Simulation summary

[MS-B86bl] IrRh (I4_1/amd, no. 141): calculated band gap = 0.00 eV